We ran DFT (PBEsol) on SiS2 in Pnnm, No. 58 and found that its lowest optical phonon frequency at Γ (imaginary shown as negative) is -87.73 cm⁻¹.